DFT results

compound, space group, system, experimental value, functional, remark, result
barium calcium cadmium phosphide (BaCaCdP₂), "Cmc2₁, no. 36", lattice parameters set to BaCaZnP₂ values, -, HSE, -, theoretical minimum direct band gap 1.768 eV
Ta4CoCu3Al4, Amm2, at 5 GPa, -, r²SCAN, -, V/N 13.9 Å³/atom
strontium tin sulfide (SrSnS₃), "Pm3̄m, no. 221", P = 12 GPa, -, SevenNet-0 (machine-learned potential), -, polycrystalline longitudinal elastic wave velocity vl 6.108 km/s; aggregate shear-wave velocity VS 2.956 km/s; Debye characteristic temperature from elastic data 352.8 K
SeO₂, "Pmc2₁, no. 26", +1.5% biaxial (100) strain at constant perpendicular cell length, unstrained SeO2 (P42/mbc): refractive index 1.76 (at 589 nm), r2SCAN+D3(BJ), -, photon energy at which the absorption coefficient reaches 10 μm⁻¹ 4.464 eV; optical reflectivity at a wavelength of 589 nm 13.26 %; 589 nm refractive index 2.145; optical constant k at λ = 589 nm 0.000; 193 nm refractive index 2.193; optical constant k at λ = 193 nm 1.367
YReCo₄ intermetallic, "F4̄3m, no. 216", -, -, GGA-PBEsol, doubtful: two programs disagree under PBEsol, magnetic moment per atom 0.97 Bohr magnetons per atom
Au4Sc4TeSe7, Pm, on the lattice of Au4In4TeSe7, -, GGA-PBEsol, "doubtful: a control may not isolate what it is meant to, or may not be quite as described", electron effective mass m* 1.22 m₀
BaMoPO₆, "P312, no. 149", -, -, PET-OMat-S (machine-learned potential), -, V/N 14.2 Å³/atom
TaCr₂Co₅ intermetallic, "Cmmm, no. 65", -, -, r²SCAN, -, bulk modulus K 267 GPa
MgGeS₂, "P4/mmm, no. 123", -, -, r²SCAN, -, E_form -0.89 eV/atom
FePS, "P2₁/c, no. 14", -, "band gap 0.25 eV (arsenopyrite type, ceramic, thermal gap, from data above 500 K, resistivity versus temperature)", B3PW91, -, theoretical bandgap energy 1.79 eV
Bi₂TeI, "R3̄m, no. 166", -2.4% biaxial (0001) strain at constant perpendicular cell length, -, r2SCAN+D3(BJ), -, average nearest-neighbor distance ⟨dNN⟩ 3.073 Å; shortest I–neighbor distance in the first coordination shell 3.253 Å; longest center-to-vertex distance in the I coordination polyhedron 3.253 Å
Pb, "I4/mmm, no. 139", -, -, PBEsol+SOC, -, density of states within about 0.4 eV of the Fermi energy 0.517 states/eV per atom
C10H5ClS3, P-1, -, -, HSE06+D3, -, V/N 14.0 Å³/atom
Xe, Im-3m, at 3 GPa, "Xe (solid, Fm-3m) at ambient pressure: band gap 9.33 eV", rMGGAC, -, theoretical minimum direct band gap 8.297 eV
U₃Fe₂NiAl₃ intermetallic, "P6̄2m, no. 189", -, -, GGA-PBEsol, doubtful, lowest Γ-point phonon frequency excluding acoustic modes (imaginary reported as negative) -71.60 cm-1
InGa₃N₃As, "R3m, no. 160", -, -, GFN1-xTB (tight binding), doubtful: it relaxed to a cell whose proportions differ from the given one's by over 8%, c11 114.5 GPa; c12 81.13 GPa; c13 49.87 GPa; c33 180.1 GPa; c44 -52.98 GPa